| crystal | symmetry | system | method | result |
|---|---|---|---|---|
| trigonal Al$_3$CuPt | P3m1, #156 | - | r2SCAN meta-GGA | lowest optical phonon at the zone centre (negative if imaginary) 117.9 cm⁻¹ |
| hexagonal BN | P$\bar{6}$m2, #187 | (0001) biaxial strain, ε = +4.5% | rev-vdW-DF2 | lowest optical phonon at the zone centre (negative if imaginary) 57.22 cm⁻¹ |
| orthorhombic Ti$_2$ZrPb$_3$O$_9$ | Pmm2, #25 | - | DFT (PBEsol) | lowest optical phonon at the zone centre (negative if imaginary) 42.40 cm⁻¹; mean electronic relative permittivity 6.622; long-wavelength refractive index (mean over directions) 2.573 |
| monoclinic NiNbHf$_2$Si$_4$ | Pm, #6 | - | PET-OMat-S (machine-learned potential) | lowest optical phonon at the zone centre (negative if imaginary) 89.94 cm⁻¹ |
| TaNbC2 | P-6m2 | on the lattice of TaNbN2 | PET-OMAD-S (machine-learned potential) | lowest optical phonon at the zone centre (negative if imaginary) 146.6 cm⁻¹ |
| orthorhombic Al$_2$Au$_3$Co$_3$ | Fmmm, #69 | - | MACE-MPA-0 (machine-learned potential) | lowest optical phonon at the zone centre (negative if imaginary) -50.03 cm⁻¹ |
| TiWN | Cmmm | - | PET-OMat-S (machine-learned potential) | lowest optical phonon at the zone centre (negative if imaginary) -118.2 cm⁻¹ |
| wurtzite InN | - | +1.5% uniaxial deformation along [1$\bar{1}$00], cell otherwise fixed | DFT (PBEsol) | lowest optical phonon at the zone centre (negative if imaginary) 84.75 cm⁻¹ |